Simulation summary

We ran PBEsol (partly with r2SCAN force constants) + T-matrix and Boltzmann transport on a B substitutional on N in β-Si3N4 in P63/m (threefold-axis N site (2c), charge state 0, off-site B configuration, defect density 1 × 10^20 cm^-3, isotropic average) (remark: the same calculation in r2SCAN missed its lab check; this method makes the pure crystal's conductivity far too high) and found that its 300 K thermal resistivity rise due to defects is 3.2 m K/kW.